Computed values

crystal, space group, case, theory, incompressibility [GPa], experiment
Fe4AsP3Te4, P1, -, PBEsol, 140, -
SnLa3P4, Pm-3m, -, PBEsol, 74, -
Al4AuRhY2, Amm2, -, PET-OMAD-S (machine-learned potential), 95, -
CuBa2O2F2, I4/mmm, -, PBEsol, 89, -
RbNaCd2P2, P4mm, -, PET-MAD-S 1.6 (machine-learned potential), 26, -
PbAlBHfSe6, R3, -, MACE-MPA-0+D3(BJ) (machine-learned potential), 36, -
Ti2CuRu, Fm-3m, -, LDA, 201, -
Zr2TiAu, P42/mmc, -, PBEsol, 135, -
Cu4RuTi3, P4/mmm, -, MACE-MPA-0 (machine-learned potential), 153, -
WCs2Br6, Fm-3m, -, PBEsol, 13, -
ScLaF6, Fm-3m, -, SevenNet-l3i5 (machine-learned potential), 90, -
TlGa4AlSb6, P3m1, -, LDA, 52, -
ordered Mg0.25Cd0.5Hg0.25Te, I-42m, -, PET-OMAD-S (machine-learned potential), 38, -
SnSi4O9, C2, -, PBEsol, 125, -
Ga2La3, I4/mmm, -, r2SCAN, 36, -
ZrAgCuSn, F-43m, -, MACE-MPA-0 (machine-learned potential), 103, -
Sc4Ba3O9, R-3m, -, rigid-ion Morse (force field), 130, -
BeCd3Te3S, Cm, -, PET-OMat-S (machine-learned potential), 43, -
ZnIr2V, P4/mmm, -, HSE06, 231, -
Mg2K3F7, I4/mmm, -, PBEsol, 57, -
B3 BeS, -, under 1.5 GPa pressure, AFQMC, 109, BeS (F-43m) at ambient pressure: bulk modulus 105 GPa
HgCd2STe2, Cm, -, PBEsol, 47, -
ordered CuAlTe0.5Se0.5S, P1, -, PET-MAD-S 1.6 (machine-learned potential), 69, -
Ca2Ti2SnO8, C2/m, -, rigid-ion Morse (force field), 125, -
Ni2PtCu3, P3m1, -, EAM (force field), 147, -
PtBaSe, P63/mmc, -, PBEsol, 72, -
La3AsPSe, C2/c, -, SevenNet-0 (machine-learned potential), 67, -
BiFeTe, P21/c, -, PET-OMat-S (machine-learned potential), 88, -
ordered ScGa0.5Al1.5, R-3m, -, PET-MAD-S 1.6 (machine-learned potential), 98, -
Mo5Ta3, Im-3m, -, PET-OMAD-S (machine-learned potential), 230, -
AlGa5PSb5, P3m1, -, PET-OMat-S (machine-learned potential), 47, -
Ni3Ta4, P6/mmm, -, EAM (force field), 146, -